Simulation summary

SrPdGaSn (R3m) was studied in r2SCAN, where its color coordinate L* equals 75, its redness (a*) equals -2, its CIE b* equals 13 and its chroma (C*<sub>ab</sub>) equals 13.
Within r2SCAN, SrMg<sub>3</sub>Rh<sub>2</sub> (P6/mmm) is found to have a color coordinate L* of 77, a redness (a*) of 0.00, a CIE b* of 2 and a chroma (C*<sub>ab</sub>) of 2.
Hf<sub>3</sub>TaRu<sub>2</sub> (P4/mmm) was studied in r2SCAN, where its color coordinate L* equals 78, its redness (a*) equals 0.00, its CIE b* equals 7 and its chroma (C*<sub>ab</sub>) equals 7.
Within r2SCAN, Sr2Pd2Sn3 (C2/m) is found to have a color coordinate L* of 78, a redness (a*) of -3, a CIE b* of 3 and a chroma (C*<sub>ab</sub>) of 4.